First-principles data

- ScSbSeTe2 [Cm], sheet, 1 layer: PBE+D3(BJ) electron affinity 4.54 eV